crystal & theory & magnon bandwidth by linear response [meV] & Curie-Weiss temperature by linear response [K] & spin-wave stiffness by linear response [meV Å²] & mean-field Curie temperature by linear response [K] \\
\hline
spinel CuFeCr$_4$S$_8$ & r2SCAN linear response & 91 & -359 & 415 & 465 \\